Q: What does PET-MAD-S 1.6 (machine-learned potential) give for hexagonal Ti2MoC2Si (P-6m2, no. 187)?
A: The elastic tensor component C44 is 153.4 GPa, the VRH Poisson's ratio is 0.249, the polycrystalline longitudinal sound velocity is 7.747 km s⁻¹, the transverse sound velocity vt of the polycrystalline aggregate is 4.478 km s⁻¹ and the Debye temperature from elastic constants is 647.6 K.

Q: What does MACE-MPA-0 (machine-learned potential) give for cubic HfRuFe4 (F-43m, no. 216)?
A: The volume per atom is 13.5 Å³ per atom.

Q: What does PBE0 give for monoclinic Mg2Zr3O8 (C2/m, no. 12)?
A: The volume per atom is 12.9 Å³ per atom.

Q: What does r²SCAN+SOC give for RhPt2Ga2 (P-3m1)?
A: The volume per atom is 15.4 Å³ per atom.

Task: estimate the optB88-vdW result for AlBiTe2 (C2/c).
Answer: calculated bandgap energy 0.00 eV

Q: What does HSE give for MgGeZn2S2O2 (Pmm2)?
A: The calculated bandgap energy is 2.53 eV.

Q: What does HSE give for WNi3 (I4/mmm) (at 5 GPa)?
A: The calculated bandgap energy is 0.00 eV.

Task: estimate the SCAN result for PdSb2 (Pnnm) (+1.2% uniaxial strain along [010]).
Answer: density of electronic states g(E) within roughly 0.2 eV on either side of the Fermi level 0.363 states/eV per atom, energy difference ΔE with respect to the unstrained lattice 1.634 meV per atom and uniaxial stress (+ tensile, − compressive) 1.737 GPa